Computed values

- PbCaFeNbO<sub>6</sub> (space group F-43m): CHGNet 0.3.0 (machine-learned potential) (remark: not the ground state; without LO-TO splitting) ω<sub>max</sub>(Γ) 838 cm-1
- MoAsF (space group R3m), +0.75% uniaxial strain along [1-100]: DFT (LDA) energy relative to the unstrained structure 0.524 meV atom⁻¹, uniaxial stress (tension positive) 1.471 GPa
- defect chalcopyrite CdGa<sub>2</sub>Te<sub>4</sub>, -1.5% strain applied along the [001] axis: DFT-PBE a-axis lattice constant 6.286 Å, lattice parameter c 11.81 Å, crystallographic density D<sub>x</sub> 5.423 g/cm³, average distance from each atom to its closest neighbor 2.698 Å, minimum first-shell distance around Cd 2.868 Å, d<sub>max</sub> from Cd to its first coordination shell 2.868 Å [measured: unstrained CdGa2Te4 (defect chalcopyrite, I-4): a = 6.093, c = 11.81 Å (298 K), density = 5.63 g/cm³ (298 K)]
- Ca3BiNbO7 (space group I4mm): DFT-PBE mean atomic volume 17 Å³/atom
- VW<sub>2</sub>N<sub>3</sub> (space group Amm2), [010]–[100] shear strain: +2.25%: DFT-PBEsol electronic density of states near the Fermi level (within about 0.2 eV) 0.498 states/eV per atom
- Rb<sub>4</sub>SrSe<sub>2</sub>F<sub>2</sub> (space group P4/mmm): PBE+D3(BJ) (remark: doubtful) direction-averaged hole mass m<sub>h</sub> (harmonic mean) 3.014 m0
- Fe<sub>2</sub>CoNi (space group P4/mmm): DFT-PBE (remark: doubtful) spin polarisation of the electronic states near the Fermi level -68.79 %
- Nb2C (space group Pnma), +0.8% uniaxial strain along [010]: DFT-PBEsol electronic density of states near the Fermi level (within about 0.4 eV) 0.465 states/eV per atom, energy relative to the unstrained structure 0.946 meV atom⁻¹, uniaxial stress (tension positive) 2.831 GPa
- HMnO2 (space group I4/m): MACE-MPA-0 (machine-learned potential) relative total energy (P21/c phase taken as zero) 64.73 meV atom⁻¹
- Cs<sub>3</sub>Rb (space group Fm-3m), -2% (111) biaxial strain: PW91 mean atomic volume 79 Å³/atom
- ScTaPd2Sn2 (space group R3m): DFT-PBE a-axis lattice constant 4.453 Å, lattice parameter c 21.93 Å, crystallographic density D<sub>x</sub> 8.944 g/cm³, average distance from each atom to its closest neighbor 2.689 Å
- W<sub>2</sub>S<sub>3</sub>Se (space group P3m1): PBE+D3(BJ) E<sub>f</sub> -0.9 eV/atom